Calculated properties

1. amorphous SiO2 with 4.1 OH/nm², reaction O-[C3H9Si]* + Ru(acac)3 → O-Ru(acac)2* + [C3H9Si]acac (Ru(acac)3 = tris(acetylacetonato)ruthenium) at a full inhibitor layer of (dimethylamino)trimethylsilane (bound by SiMe3(NMe2) + H* → SiC3H9* + C2H7N; 2.8 per nm²), 1.45 nm² cell: HSE06-D3(BJ)//r2SCAN+rVV10 (remark: not checked against measurements; from a constrained structure, not a true saddle; one patch of a glass that a learned potential made; the slab has a lower form) E_TS relative to the separated reactants 3.54 eV
2. amorphous HfO2 with 6.7 OH per nm², reaction O-H* + Hf(NMe2)4 → O-Hf(NMe2)3* + HNMe2 (Hf(NMe2)4 = tetrakis(dimethylamido)hafnium) at a full inhibitor layer of iodoethane (bound by EtI → C2H5* + I*; 1.7 per nm²), 1.19 nm² cell: r2SCAN+rVV10 (remark: not checked against measurements; one patch of a glass that a learned potential made; other bonds change too) E_TS relative to the separated reactants -1.67 eV, change in transition-state energy due to the inhibitor (inhibited − uninhibited, most favorable site on each) 0.38 eV, reaction energy before product desorption, relative to the separated reactants -2.43 eV, reaction energy including product desorption, relative to the separated reactants -1.30 eV
3. amorphous Si3N4 with 4.3 NH2 and 4.3 NH per nm², reaction [C5H7O2]* + Ti(NMe2)4 → NMe2* + [C5H7O2]Ti(NMe2)3 (Ti(NMe2)4 = tetrakis(dimethylamido)titanium) at a full inhibitor layer of acetylacetone (enol) (bound by Hacac + NH2* → C5H7O2* + NH3; 3.4 per nm²), less one molecule per cell,, 1.16 nm² cell: HSE06-D3(BJ)//r2SCAN+rVV10 (remark: not checked against measurements; from a constrained structure, not a true saddle; its edge-sharing tetrahedra may be unusually reactive; one patch of a glass that a learned potential made; the slab has a lower form) E_TS relative to the separated reactants 3.45 eV, surface reaction barrier starting from the adsorbed state 3.94 eV
4. amorphous Al2O3 with 7.2 OH/nm², reaction C5HF6O2* + H2 → Hhfac + H* at a full inhibitor layer of hexafluoroacetylacetone (enol) (bound by Hhfac + OH* → C5HO2F6* + H2O; 2.7 per nm²), 1.11 nm² cell: ωB97M-V//r2SCAN+rVV10 (remark: r2SCAN+rVV10 missed its lab check on layers' densities and losses; one patch of a glass that a learned potential made; the slab has a lower form) E_TS relative to the separated reactants 1.81 eV, largest barrier from any local minimum along the path 1.71 eV, reaction energy before product desorption, relative to the separated reactants 1.75 eV, reaction energy including product desorption, relative to the separated reactants 2.30 eV, byproduct desorption energy, E_des 0.55 eV
5. clean W(110), reaction Hf(MeCp)2Me(OMe) → Hf(MeCp)2(OMe)* + Me* (Hf(MeCp)2Me(OMe) = methoxo(methyl)bis(methylcyclopentadienyl)hafnium) at a full inhibitor layer of trimethoxy(propyl)silane (bound by Si(nPr)(OMe)3 → SiC5H13O2* + CH2O* + ½ H2; 2.0 per nm²), 1.48 nm² cell: rev-vdW-DF2//r2SCAN+rVV10 (remark: not checked against measurements; an unconfirmed saddle; the inhibitors move aside, over an unknown barrier) E_TS relative to the separated reactants 1.11 eV, surface reaction barrier starting from the adsorbed state 2.13 eV, change in transition-state energy due to the inhibitor (inhibited − uninhibited, most favorable site on each) 3.65 eV
6. clean Cu(111), reaction [C4H9O3P]H* + Ru(EtCp)2 → [C4H9O3P]Ru(EtCp)* + EtCpH (Ru(EtCp)2 = bis(ethylcyclopentadienyl)ruthenium) at a full inhibitor layer of butylphosphonic acid (bound by BuPO3H2 → PC4H10O3* + ½ H2; 5.4 per nm²), 1.48 nm² cell: r2SCAN+rVV10 (remark: not checked against measurements; from a constrained structure, not a true saddle) E_TS relative to the separated reactants 6.51 eV, surface reaction barrier starting from the adsorbed state 7.11 eV
7. clean TiN (100) facet, reaction [Cl]* + Ru(EtCp)2 → EtCp* + [Cl]Ru(EtCp) (Ru(EtCp)2 = bis(ethylcyclopentadienyl)ruthenium) at a full inhibitor layer of dichlorodimethylsilane (bound by SiMe2Cl2 → SiC2H6Cl* + Cl*; 1.7 per nm²), less one molecule per cell,, 1.78 nm² cell: rev-vdW-DF2//r2SCAN+rVV10 (remark: not checked against measurements) E_TS relative to the separated reactants 1.10 eV, surface reaction barrier starting from the adsorbed state 2.30 eV, reaction energy including product desorption, relative to the separated reactants 2.65 eV
8. clean Mo(110), reaction Mo(NtBu)2(NMe2)2 → Mo(NtBu)(NMe2)2* + NtBu* (Mo(NtBu)2(NMe2)2 = bis(tert-butylimido)bis(dimethylamido)molybdenum) at a full inhibitor layer of bis(dimethylamino)dimethylsilane (bound by SiMe2(NMe2)2 → SiC6H17N2* + ½ H2; 2.0 per nm²), 1.54 nm² cell: optB88-vdW//r2SCAN+rVV10 (remark: not checked against measurements; from a constrained structure, not a true saddle; its electronic state is in doubt) E_TS relative to the separated reactants 5.32 eV, surface reaction barrier starting from the adsorbed state 6.34 eV, change in transition-state energy due to the inhibitor (inhibited − uninhibited, most favorable site on each) 9.54 eV
9. clean Ru(0001), reaction [C4H9S]* + Hf(OtBu)4 → OtBu* + [C4H9S]Hf(OtBu)3 (Hf(OtBu)4 = tetrakis(tert-butoxo)hafnium) at a full inhibitor layer of butanethiol (bound by BuSH → C4H9S* + ½ H2; 5.7 per nm²), less one molecule per cell,, 1.57 nm² cell: r2SCAN+rVV10 (remark: not checked against measurements; a surface atom is drawn up, over an unknown barrier; an inhibitor lifts off the surface, over an unknown barrier; from a constrained structure, not a true saddle) E_TS relative to the separated reactants 5.54 eV, surface reaction barrier starting from the adsorbed state 6.37 eV
10. bare C54-phase TiSi2(001), reaction [C2H3O2]* + Ru(tmm)(CO)3 → [C2H3O2]Ru(tmm)(CO)2* + CO (Ru(tmm)(CO)3 = tricarbonyl(trimethylenemethane)ruthenium) at a full inhibitor layer of acetic acid (bound by AcOH → C2H3O2* + H*; 3.2 per nm²), 1.57 nm² cell: rev-vdW-DF2//r2SCAN+rVV10 (remark: not checked against measurements; the slab has a lower form) E_TS relative to the separated reactants 1.20 eV, surface reaction barrier starting from the adsorbed state 1.82 eV, reaction energy before product desorption, relative to the separated reactants -0.37 eV, reaction energy including product desorption, relative to the separated reactants 0.70 eV
11. hydroxylated (-111) surface of monoclinic ZrO2, with 4.5 bridging OH groups per nm², reaction [C5H13O2Si]* + Ru(tmm)(CO)3 → [C5H13O2Si]Ru(tmm)(CO)2* + CO (Ru(tmm)(CO)3 = tricarbonyl(trimethylenemethane)ruthenium) at a full inhibitor layer of trimethoxy(propyl)silane (bound by Si(nPr)(OMe)3 + H* → SiC5H13O2* + CH4O; 2.3 per nm²), 1.33 nm² cell: HSE06-D3(BJ)//r2SCAN+rVV10 (remark: not checked against measurements; from a constrained structure, not a true saddle) E_TS relative to the separated reactants 4.09 eV, surface reaction barrier starting from the adsorbed state 4.67 eV
12. Si46N32C26H28 model of a-SiCN:H at 21 at% H, reaction Si-N + NH3 → Si-NH2 + H-N of one molecule with one Si-N bond, at one 1.81 Å bond picked as typical, with the attacked Si bonded to 3 N and 1 C, and the leaving N to 3 Si at angles of 113° and 121° to the bond: rev-vdW-DF2 on r2SCAN+rVV10 geometries (remark: barely checked against measurements; the glass is a bond-switching model; other bonds change too; this glass's gap and easiest reactions may be those of defects; probably about 0.2 eV too low, to judge by coupled cluster on molecules; the search may have missed a lower form) energy of the transition state with respect to the separated reactants (free molecule and glass) 2.46 eV, energy barrier relative to the most stable pre-reaction complex at the bond 2.06 eV
13. amorphous Ta2O5 with 4.7 OH/nm², reaction O-H* + HfCl4 → O-HfCl3* + HCl at a full inhibitor layer of butanethiol (bound by BuSH + OH* → C4H9S* + H2O; 3.1 per nm²), 1.27 nm² cell: r2SCAN+rVV10 (remark: not checked against measurements; an unconfirmed saddle; one patch of a glass that a learned potential made; the slab has a lower form) E_TS relative to the separated reactants -0.68 eV, surface reaction barrier starting from the adsorbed state 0.87 eV, change in transition-state energy due to the inhibitor (inhibited − uninhibited, most favorable site on each) 0.70 eV